Computed values

crystal, symmetry, system, theory, "near-Fermi-level density of states (DOS, window half-width ≈ 0.4 eV) [states/eV per atom]"
Mo, Im-3m, -, r2SCAN, 0.635
Mg3Pd, P63cm, "neutral O in an interstitial position, supercell of 24 atoms", LDA, 0.379